{"formula": "rutile titanium(IV) oxide", "sg": "P4_2/mnm", "case": "Ta substitutional on Ti, spin-polarized, total moment 0 μB at charge state +1 and 1 μB at charge state 0", "xc": "DD-r2SCAN", "remark": "depends on the cell's size; the host also self-traps holes; such barriers missed their lab check, and real ones can be far lower", "classical barrier to hole trapping by the defect in charge state 0, from configuration-coordinate curves [eV]": 1.59}